DFT results

[r²SCAN] 3C-SiC (F-43m) with Bi on 3.12% of the C sites (1.5×10²¹ cm⁻³), periodic array of neutral dopants, at the undoped r2SCAN lattice, no spin-orbit coupling (remark: not checked against measurements; the valence band edge is ill-defined): calculated mean energy of the Bi p level in the gap (above the valence band edge) = 0.25 eV, calculated bottom of the Bi p level in the gap (above the valence band edge) = -0.17 eV, calculated top of the Bi p level in the gap (above the valence band edge) = 0.58 eV, degree of filling of the bismuth p level in the forbidden gap = 100 %, share on Bi of the Bi p level in the gap = 28 %
[TASK on r2SCAN geometries] heavily bismuth-doped 3C-SiC (F-43m, doping concentration 1.8×10²¹ cm⁻³, 3.7% C-site substitution), periodic array of neutral dopants, at the undoped r2SCAN lattice, no spin-orbit coupling (remark: not checked against measurements; the valence band edge is ill-defined): calculated mean energy of the Bi p level in the gap (above the valence band edge) = 0.62 eV, calculated bottom of the Bi p level in the gap (above the valence band edge) = 0.13 eV, calculated top of the Bi p level in the gap (above the valence band edge) = 1.06 eV, degree of filling of the bismuth p level in the forbidden gap = 100 %, share on Bi of the Bi p level in the gap = 31 %